Simulation summary

Stillinger-Weber (force field) gives ordered Hg₀.₅Zn₀.₅S (space group P6₃mc, hexagonal) (pressure: 1.5 GPa) a V/N of 21.9 Å3/atom.